Crystal  Space group  Case  Functional  Result
ScZr2Au3Al3  Amm2  on the lattice of ScZr2Cu3Al3  vdW-DF-cx  theoretical band gap 0.00 eV
orthorhombic ZrRu3N4  #65  -  DFT-LDA  density of states within about 0.2 eV of the Fermi level 0.982 states/eV per atom
C4N5Se3  P-1  -  optPBE-vdW  density of states within about 0.4 eV of the Fermi level 0.200 states/eV per atom
rhombohedral BeZnSeTe  #160  -  hybrid DFT (HSE06)  theoretical band gap 2.44 eV
orthorhombic Ba3SrO4  #65  -  DFT-LDA  formation energy -2.87 eV/atom
monoclinic Pd4Ag5  #12  biaxially strained by +1.5% in the (001) plane  EAM (force field)  volume 16.0 Å³/atom
monoclinic Ge3Si  #12  +0.5% uniaxial strain parallel to [100]  MACE-MPA-0 (machine-learned potential)  volume 22.6 Å³/atom
trigonal Mo2SSeTe2  #156  -  rVV10  bulk modulus 46 GPa
PbFe2F6  P-31m  -  DFT (r2SCAN)  net magnetic moment 0.89 μB/atom
tetragonal BaCa3Se4  #139  -  DFT (PBEsol)  energy relative to the P4/mmm order 5.266 meV/atom; hole mass (harmonic mean over directions) 0.414 m_e
cubic Ir7Ni  #225  +3% uniaxial strain parallel to [110]  DFT (PBEsol)  density of states within about 0.2 eV of the Fermi level 1.149 states/eV per atom; spin polarisation near the Fermi level 1.04 %; largest spin moment on one atom 0.857 μB; energy relative to the unstrained cell 19.30 meV/atom; uniaxial stress, positive in tension 14.29 GPa
tetragonal PbSnTe2  #123  -  DFT (r2SCAN)  energy relative to the Pmm2 order 3.491 meV/atom